## ordered AgInSe0.5S1.5(001) slab (C2, monoclinic), top layer Ag, then Se, from the bulk band edges
r2SCAN+rVV10 results
electron affinity: 4.97 eV

## PtSr4O6(01-12) slab (R-3c, rhombohedral), top layer a half-occupied layer of Sr, then O, from the bulk band edges
r²SCAN results
electron affinity: -0.84 eV

## YAsP4(010) slab (P21/m, monoclinic), top layer a half-occupied layer of YAs, then P, from the bulk band edges
HSE06 results
electron affinity: 4.58 eV

## ZnS2 (Pa-3), (110) surface, ending in S over Zn2S2, from the bulk band edges
r²SCAN results
electron affinity: 3.66 eV